First-principles data

## SnRuMn2 (F-43m), ↑↑↓↓ spin order
WC results
density of states within about 0.4 eV of the Fermi level: 1.112 states/eV per atom
largest spin moment on one atom: 3.308 μB
energy relative to the parallel start: -48.95 meV per Mn atom

## V2PtS6 (C2/m), +2% uniaxial strain parallel to [010]
r2SCAN+D3(BJ) results
lattice constant a: 11.66 Å
lattice constant b: 3.129 Å
lattice constant c: 9.586 Å
density: 5.133 g/cm³
mean distance to the nearest neighbour: 2.344 Å
shortest distance from V to its first shell of neighbours: 2.368 Å

## HgAuTa4C2 (P-6m2)
r2SCAN results
energy of formation: -0.5 eV/atom

## In2Co2Rh4BC (I4/mmm)
PBEsol+SOC results
computed band gap: 0.0 eV

## Mo2SrO4 (Imma)
PBEsol results
volume: 12 Å³/atom

## TiLiTl2Cl6 (P-3m1)
HSE06 results
density: 4.179 g/cm³
mean distance to the nearest neighbour: 2.617 Å
lattice constant a: 7.120 Å
lattice constant c: 6.121 Å
mean distance from the Tl site to its 9 nearest neighbours: 3.493 Å

## CoZrGe (Pnma), ε_biax = +0.5% in the (001) plane
HSE06 results
density of states within about 0.4 eV of the Fermi level: 0.458 states/eV per atom
energy relative to the unstrained cell: 0.639 meV/atom
mean in-plane stress, positive in tension: 1.418 GPa

## In2B4PSb5 (P3m1), ε_biax = +1.5% in the (0001) plane
rev-vdW-DF2 results
volume: 22 Å³/atom